Sb2Se3, sheet; optB88-vdW; VBM depth below vacuum: 5.7 eV
PbSe, free-standing 2D crystal, two layers, turned 180°, Pb over a hollow; rev-vdW-DF2 (remark: doubtful); VBM depth below vacuum: 6.2 eV
InGaSe2, sheet, two layers, turned 180°, Se over Se; PBE+D3(BJ) (remark: doubtful); VBM depth below vacuum: 5.5 eV
Sb2Te3, free-standing 2D crystal; DFT-HSE06; VBM depth below vacuum: 5.1 eV
MoSe2, free-standing 2D crystal; DFT-PBEsol; VBM depth below vacuum: 5.3 eV
GaS, free-standing 2D crystal, two layers, parallel, S over Ga; revPBE+D3(BJ); VBM depth below vacuum: 5.7 eV
LaLuGeI2, free-standing 2D crystal, two layers, turned 180°, I over Lu; DFT-HSE06 (remark: doubtful: the run may have ended in a false, metastable or unconverged electronic or spin state); VBM depth below vacuum: 4.3 eV
ZrS2, free-standing 2D crystal; DFT (LDA); VBM depth below vacuum: 6.8 eV
SnSSe, sheet; HSE03 (remark: doubtful); VBM depth below vacuum: 6.4 eV
WSe2, free-standing 2D crystal; DFT-HSE06 (remark: doubtful: the step to a band edge, which was taken from another method's bands, may not hold here); VBM depth below vacuum: 5.5 eV
SnO2, free-standing 2D crystal; DFT-PBEsol; VBM depth below vacuum: 8.4 eV
Bi2Te3, free-standing 2D crystal, two layers, parallel, Te over a deeper Te; DFT (LDA); VBM depth below vacuum: 5.2 eV
AsSbSe2Te, free-standing 2D crystal; r2SCAN+D3(BJ) (remark: doubtful); VBM depth below vacuum: 5.6 eV
Sb2SeTe2, free-standing 2D crystal, two layers, turned 180°, Se over Te; r2SCAN+D3(BJ) (remark: doubtful); VBM depth below vacuum: 4.5 eV
PtSSe, free-standing 2D crystal, two layers, parallel, S over S; RPBE (remark: doubtful); VBM depth below vacuum: 4.5 eV
NiClBr, free-standing 2D crystal, two layers, turned 180°, Cl over Ni; DFT (LDA) (remark: doubtful); VBM depth below vacuum: 5.3 eV